When one impact of a neutral 5 eV O atom on clean monoclinic HfO$_{2}$($\bar{1}$11) surface (incident along the normal, aimed at a point 0.1 Å from the highest Hf atom, on a line that passes 1.69 Å from O at the top and 0.10 Å from Hf 0.9 Å below the top, slab at 0 K) is calculated with r²SCAN molecular dynamics (remark: not checked against measurements; one trajectory, not a mean), the number of the slab's bonds left broken is 0.00.

We ran ωB97M-V//ωB97X-D3(BJ) on dissociative electron capture by gaseous CHFClI to give CHFI⁻ and atomic chlorine (remark: not checked against measurements) and found that its thermochemical threshold energy at 0 K is 1.87 eV.

When a substitutional Rh impurity at the Si site in β-trisilicon tetranitride (net spin 3 μB at charge -2 and 2 μB at charge -3, in a metastable form at charge -3) is calculated with DD-r²SCAN (remark: one charge is never the lowest (negative U)), the transition level above valence band (-2/-3) is 5.63 eV and the transition level below conduction band (-2/-3) is 1.32 eV.

When Hf-substituted wurtzite GaN (cation-site fraction 18.8%) with compensating cation vacancies (cation-site fraction 6.25%) (stress-free, one quasi-random Ga36Hf9N48 cell) is calculated with r²SCAN+rVV10 (remark: this method missed its lab check), the optical permittivity perpendicular to c is 5.70 and the optical permittivity along c is 5.88.

We ran GGA-PBEsol on substitutional W on the Mo site at the 1/2⟨111⟩ edge dislocation in molybdenum (Mo) [Im$\bar{3}$m] (Burgers vector 1/2⟨111⟩, line along ⟨112⟩, glide plane (110), one defect per 7.7 Å of line) and found that its distance from W to its nearest atom (in the bulk) is 2.71 Å and its Löwdin charge of W (in the bulk) is 0.13 e.

When an N atom (in C8H22MoN4; bonded to 2 C and Mo) of reacted Mo(NMe2)4 (split into C8H22MoN4 (on W) and 2 × H (on W)) on bare W(110) slab (coverage 0.88 per nm²) is calculated with r²SCAN ΔSCF on r²SCAN+rVV10 geometries (remark: not checked against measurements; other products may be lower), the initial-state part of the N 1s shift (relative to N bonded to 2 C and Mo in gaseous Mo(NMe2)4, after adding the adsorbate-free surface's work function) is 1.20 eV.

When a C atom (in C9H15Pt; bonded to 2 H and C, and to 2 Ru of the surface) of the adsorbed product of the step Pt(MeCp)Me3 → C9H15Pt* + H* (Pt(MeCp)Me3 dissociates at a C-H bond of the ring's methyl) on Ru(0001)-p(2×2)-O (θ = 1/4, hcp sites) (coverage 0.99 per nm²) is calculated with RPBE ΔSCF on r²SCAN+rVV10 geometries (remark: not checked against measurements; the product may have lower forms), the core-level C 1s binding-energy shift (relative to C bonded to 3 H and C in gaseous Pt(MeCp)Me3, after adding the adsorbate-free surface's work function) is -1.73 eV.

We ran PBEsol ΔSCF on r²SCAN+rVV10 geometries on a Cl atom (in Cl3H2HfO3Zr; bonded to Hf; accepting an H bond from O; one of 3 alike) of the adsorbed product of the step Zr-O-H* + HfCl4 → Zr-O-HfCl3* + HCl (earlier: ZrCl4 binds at O-H and loses Cl as HCl, then H2O replaces the grafted group's Cl with OH, releasing HCl (three times)) on α-cristobalite SiO2(101) with 4.9 single silanols per nm² (coverage 0.61 per nm²) (remark: not checked against measurements; the product may have lower forms) and found that its core-level Cl 2p3/2 binding-energy shift (relative to Cl bonded to Hf in gaseous HfCl4) is -1.42 eV.

When perovskite-type CaTiO$_{3}$ with 1 Ca atom and 1 O atom removed from a cell of 8 formula units (lowest arrangement found, stress-free, space group Pm, pseudocubic axes a ≤ b ≤ c) is calculated with DFT-LDA (remark: the same calculation in PBEsol on the r2SCAN+rVV10 structure missed its lab check; functionals give different space groups), the optical permittivity along a is 5.91, the optical permittivity along b is 5.94 and the optical permittivity along c is 5.74.

When amorphous Ni$_{50}$Ta$_{50}$ with one added Ru atom (relaxed from the largest voids, mean over sites) is calculated with PBEsol on r²SCAN geometries (remark: the same calculation in r2SCAN missed its lab check; a learned potential made the glass; single hops understate the barrier to diffusion), the barrier of the easiest single hop is 1.38 eV.

When indium-doped Al$_{0.67}$Sc$_{0.33}$N, hexagonal BN-like polymorph with planarity enforced, 12.5% cation-site doping (stress-free, one quasi-random Al26Sc16In6N48 cell) is calculated with r²SCAN+rVV10, the volume per cation site is 23.00 Å³ and the c/a ratio is 1.258.

We ran HSE06+rVV10 on r²SCAN+rVV10 geometries on single In atom on freestanding 1H-MoS$_{2}$ monolayer with two adjacent S vacancies in the top S layer (remark: the same calculation in r2SCAN+rVV10 missed its lab check) and found that its binding energy (at its deepest site, against the free atom, positive if bound) is 2.84 eV, its energy relative to the free atom (at the transition state for passing through) is 1.86 eV, its energy relative to an adatom on the pristine sheet (at its deepest site) is -1.35 eV and its energy relative to an adatom on the pristine sheet (at the transition state for passing through) is 3.35 eV.

We ran HSE on a substitutional Fe impurity at the Al site in alpha-aluminum(III) oxide [R$\bar{3}$c] (charge 0, spin 5/2, about C3 symmetry, nucleus: O with 3 Al at 1.84 to 1.97 Å and 1 Fe at 1.92 Å, 1.92 Å from the atom with the most spin, mean of 3 alike) and found that its principal ¹⁷O hyperfine value (smallest in size) is -8.51 MHz, its principal ¹⁷O hyperfine value (middle in size) is -9.59 MHz, its principal ¹⁷O hyperfine value (largest in size) is -16.9 MHz and its core-polarization part of the isotropic ¹⁷O hyperfine coupling is 3.44 MHz.

We ran ωB97M-V/SMD//B3LYP-D4 on the SiHF$_{2}$-H + HO$_{2}$⁻ reaction (Si–H oxidation in water) (3 further explicit waters, etchant at 1 mol/L, multistep oxidation) (remark: this method missed its lab check) and found that its Gibbs energy of the reactant complex relative to the separated reactants (25 °C) is 20.2 kJ/mol, its Gibbs energy of the first intermediate relative to the separated reactants (adduct, 25 °C) is -55.3 kJ/mol, its Gibbs energy of the second intermediate relative to the separated reactants (adduct, 25 °C) is 9.7 kJ/mol, its Gibbs energy of the third transition state relative to the separated reactants (Si-O forms and Si-O breaks, 25 °C) is 24.6 kJ/mol, its Gibbs energy of the third intermediate relative to the separated reactants (adduct, 25 °C) is 2.4 kJ/mol and its Gibbs energy of the fourth transition state relative to the separated reactants (4 H transfers, 25 °C) is 21.4 kJ/mol.

When the reaction YCl$_{3}$(CO)(g) + e⁻ → YCl$_{3}$⁻(g) + CO(g) is calculated with ωB97M-V//ωB97X-D3(BJ) (remark: not checked against measurements), the thermochemical threshold energy at 0 K is -0.87 eV.

We ran HSE06-D3(BJ)//r²SCAN+rVV10 on the etch reaction NiCl2(s) + 2 HNMe2(g) → Ni(NMe2)2(g) + 2 HCl(g) of NiCl$_{2}$(s) [R-3m] (remark: only r2SCAN+rVV10 has a lab check's verdict; its electronic state is in doubt) and found that its overall reaction energy per atom removed is 4.59 eV.